Simulation summary

θ-Ni2Si (P63/mmc), (0001) surface, no spin
functional: r²SCAN
surface energy per unit area: 1.93 J m⁻²

half-Heusler ZrIrAs (F-43m)
functional: the relaxation of a second structure type (r2SCAN)
DFT energy gap difference (ZrBeSi-type minus starting phase): -0.66 eV
relative volume change on going to the ZrBeSi-type phase: -6.0 %

Ba3MgSi2O8 (P-3m1)
functional: r²SCAN
formation energy from the elements: -3.22 eV per atom

HfFeAl (Cmcm), double counting: fixed, bands: pbesol, kelvin: 600
functional: PBEsol+DMFT at 600 K with a fixed double counting
proportion of states on the magnetic ions at the poorer edge of the DMFT band gap, defined as 0 if the gap is absent or set by a broad band: 0.00 %

Hg3BeS4 (I-42m)
functional: r2SCAN+rVV10
formation energy from the elements: -0.44 eV per atom

ZrMnSi2 (Immm), (112) surface plane
functional: r²SCAN
surface energy per unit area: 2.01 J m⁻²

DyV2Ga4 (I4/mmm)
functional: r²SCAN
shear modulus μ: 72 GPa
Young modulus: 174 GPa

HfCoSi (Pnma), (201) surface
functional: r²SCAN
work function φ: 4.01 eV

ordered K0.5Li0.5F (C2/c)
functional: r²SCAN
incompressibility: 36 GPa

LaNiAs2 (P4/nmm)
functional: r²SCAN
formation energy from the elements: -1.00 eV per atom

V3Cr2Ga (P-3m1)
functional: GGA-PBEsol
incompressibility: 214 GPa

SrLa2Ta2N6 (I4/mmm)
functional: r²SCAN
density ρ: 7.95 g cm⁻³
energy above the convex hull of competing phases: -9 meV atom⁻¹
E_coh per atom: 6.46 eV per atom

Ag2HgSnSe2S2 (C2)
functional: r2SCAN+rVV10
density ρ: 6.09 g cm⁻³
energy above the convex hull of competing phases: 28 meV atom⁻¹
E_coh per atom: 3.02 eV per atom

Ba3Ti3O8 (P-1)
functional: r2SCAN+U
net magnetic moment μ: 0.00 μ_B/atom

Li2B2O4(OH)4 (P2_1/c), (100) surface plane
functional: r2SCAN+rVV10
E_vac − E_VBM: 6.38 eV

chalcopyrite LiGaTe2 (I-42d), (211) surface
functional: r²SCAN
surface energy per unit area: 0.42 J m⁻²